Computed values

r2SCAN+rVV10 predicts that a regular arsenic-arsenic bond near the interface of Al₂O₃ with the arsenic-terminated (001) face of In₀.₅Ga₀.₅As (1.2 Å into the In0.5Ga0.5As from interface 2, the lower As-terminated (001) face of In0.5Ga0.5As against Al2O3, total charge 0, reaction: As-As + H2 → As-H + H-As) (remark: one path at one site in one model; a higher saddle may be missing; more than one step, with one saddle converged; not checked against measurements) has a forward barrier of 0.88 eV and a reverse barrier of 0.94 eV.

PBE0-D3(BJ)//ωB97X-D3(BJ) gives the reactant complex of the gas-phase protolysis Cu(iPr-amd) + N2H4 → Cu(NH2NH) + HiPr-amd (singlet; HiPr-amd: N,N'-diisopropylacetamidine, iPr-amd: N,N'-diisopropylacetamidinate) (remark: not checked against measurements) an enthalpy at 298 K relative to the separated reactants of -131.1 kJ/mol.

DFT-r2SCAN gives an In atom (bonded to 6 O; 3.66 Å from the defect) at an O vacancy (charge +2; the missing O was bonded to 2 In and 1 Ga; nearest metals Ga at 2.1 Å, In at 2.4 Å, In at 2.7 Å, Ga at 3.0 Å and Ga at 3.4 Å) in amorphous In-Ga-O with In:Ga = 1:2 (remark: not checked against measurements; a learned potential made the glass; without the cell's charged background, about 0.2 eV higher per unit of positive charge; with the core hole its sign may differ) an initial-state In 1s binding-energy shift (relative to its element's mean in the defect-free film) of 0.58 eV and an initial-state In 1s binding-energy shift (relative to the same atom without the defect) of 0.06 eV.

rev-vdW-DF2 predicts that the reaction Rh(Me-amd)(CO)2(g) + 3 SiH2Cl2(g) → RhSi(s) + 2 SiHCl3(g) + CH3NCCH2(g) + HCN(g) + 2 CO(g) + 7/2 H2(g) (Me-amd: N,N'-dimethylacetamidinate) (remark: this method missed its lab check, putting depositions too far uphill) has an electronic reaction energy of 2.80 eV, a reaction free energy with each gas at 1 bar (200 °C) of -1.23 eV, a reaction free energy with each gas at 1 bar (300 °C) of -1.93 eV and a reaction free energy with each gas at 1 bar (400 °C) of -2.64 eV.